First-principles data

When neutral Co(Se) (next to 1 Co and 3 Cr) in CoCr4InSe8 (F-43m, #216) (periodic cell with 28 atoms) is calculated with r²SCAN, the electronic density of states near the Fermi level (within about 0.4 eV) is 0.251 states/eV per atom, the spin polarisation near the Fermi level is 39.63 %, the total spin magnetic moment of the cell is 20.97 μ_B and the maximum local spin moment is 3.179 μ_B.

When Sn2NbZrTe7Se (Pm, #6) is calculated with BEEF-vdW, the electronic density of states near the Fermi level (within about 0.4 eV) is 0.444 states/eV per atom.

When a neutral H interstitial in ScTi2Al4 (I4/mmm) (28-atom cell) is calculated with r²SCAN, the electronic density of states near the Fermi level (within about 0.4 eV) is 0.752 states/eV per atom.

We ran WC on P(N) (site 6 of 7) in Mo6Nb2CN7 (P3m1, #156) (14.3% P doping) and found that its electronic density of states near the Fermi level (within about 0.4 eV) is 0.374 states/eV per atom.

We ran r²SCAN on BaPd2Au4 (I4/mmm) (remark: doubtful: the k-mesh, or the interpolation on it, may be too coarse) and found that its electronic density of states near the Fermi level (within about 0.4 eV) is 0.360 states/eV per atom.

When TaTiCrC3 (Cm, #8) is calculated with HSE, the electronic density of states near the Fermi level (within about 0.4 eV) is 0.106 states/eV per atom and the maximum local spin moment is 2.069 μ_B.

When neutral v(Co) (next to 12 Co) in Co7Ti (Fm-3m, #225) (periodic cell with 32 atoms) is calculated with r2SCAN+rVV10 (remark: doubtful), the electronic density of states near the Fermi level (within about 0.4 eV) is 0.622 states/eV per atom, the spin polarisation near the Fermi level is -63.33 %, the total spin magnetic moment of the cell is 40.48 μ_B and the maximum local spin moment is 2.024 μ_B.

When RhIrBaO6 (P312, #149) is calculated with vdW-DF3-opt1 (remark: doubtful: the average over energy may be far from the value at the Fermi level itself, and can even change the other way), the electronic density of states near the Fermi level (within about 0.4 eV) is 0.627 states/eV per atom.

When Ta3MoSi2 (Fmm2) is calculated with optB88-vdW, the electronic density of states near the Fermi level (within about 0.4 eV) is 0.704 states/eV per atom.

We ran HSE on ordered AlP0.5As0.5 (C2/m, #12) and found that its electronic density of states near the Fermi level (within about 0.4 eV) is 0.148 states/eV per atom.

We ran HSE on Cd(Au) in Zn3Au4Ti (P4/mmm, #123) (1 in every 16 substituted) (remark: doubtful: it relaxed to a cell whose proportions differ from the given one's by over 8%) and found that its electronic density of states near the Fermi level (within about 0.4 eV) is 0.367 states/eV per atom.

When neutral v(Ge) (site 2 of 7) in SnGe13 (Imm2, #44) (periodic cell with 28 atoms) is calculated with GGA-PBEsol, the electronic density of states near the Fermi level (within about 0.4 eV) is 0.186 states/eV per atom.

We ran MS0 on Hf3SrN4 (P63/mmc, #194) and found that its electronic density of states near the Fermi level (within about 0.4 eV) is 0.239 states/eV per atom.

When LaPtCu4 (F-43m) is calculated with OFR2, the electronic density of states near the Fermi level (within about 0.4 eV) is 0.463 states/eV per atom.

When Zn(Cu) in Cu4SrAs2 (P42/mnm, #136) (1 in every 16 substituted) is calculated with LDA, the electronic density of states near the Fermi level (within about 0.4 eV) is 0.269 states/eV per atom.

We ran BEEF-vdW on Ru(Co) (13-fold site) in PdCo4Ti5 (P4/mmm, #123) (1 in every 16 substituted) and found that its electronic density of states near the Fermi level (within about 0.4 eV) is 1.080 states/eV per atom, its spin polarisation near the Fermi level is 19.80 % and its maximum local spin moment is 0.945 μ_B.

We ran HSE on neutral Zn(Cu) (site 2 of 2) in Al3ZnCu4 (Pmma, #51) (periodic cell with 32 atoms) and found that its electronic density of states near the Fermi level (within about 0.4 eV) is 0.158 states/eV per atom.

We ran WC on Al(Ga) in GaTi2C (R3m, #160) (25% Al doping) and found that its electronic density of states near the Fermi level (within about 0.4 eV) is 0.423 states/eV per atom.

We ran HSE on neutral O(i) in Al4CuAg2Ir (P3m1, #156) (periodic cell with 32 atoms) and found that its electronic density of states near the Fermi level (within about 0.4 eV) is 0.227 states/eV per atom.

We ran optB88-vdW on HfTiP (P31m) and found that its electronic density of states near the Fermi level (within about 0.4 eV) is 0.841 states/eV per atom.

We ran GGA-PBEsol on As(Ge) in Ru4Hf3Ge (Pmmm, #47) (1 in every 4 substituted) and found that its electronic density of states near the Fermi level (within about 0.4 eV) is 0.320 states/eV per atom.

We ran HSE06+D3(BJ) on ordered PtSe1.75Te0.25 (P3m1, #156) and found that its electronic density of states near the Fermi level (within about 0.4 eV) is 0.193 states/eV per atom.

When Nb substituting for V in D022 VPd3 (I4/mmm) (1 in 8) is calculated with r2SCAN+D3(BJ)-ATM, the electronic density of states near the Fermi level (within about 0.4 eV) is 0.827 states/eV per atom, the spin polarisation near the Fermi level is 35.40 % and the maximum local spin moment is 1.603 μ_B.

When a neutral B-on-S antisite in Nb4B2SnS (P-6m2) (32-atom cell) is calculated with r2SCAN+D3(BJ) (remark: doubtful: the average over energy may be far from the value at the Fermi level itself, and can even change the other way), the electronic density of states near the Fermi level (within about 0.4 eV) is 0.380 states/eV per atom.